Task: estimate the r²SCAN result for GaFe$_{2}$ScC [Cmcm].
Answer: free-carrier plasma frequency 2.58 eV, rms Fermi velocity ⟨v_F²⟩^(1/2) 2.67 ×10⁵ m/s, ρλ 22.2 ×10⁻¹⁶ Ω m², lowest Drude plasma frequency 1.72 eV, max. plasma freq. 2.93 eV and ρλ product along the best axis 17.4 ×10⁻¹⁶ Ω m²

Task: estimate the r²SCAN result for Y$_{5}$LaSe$_{6}$ [C2/m].
Answer: single-crystal elastic constant C46 33.9 GPa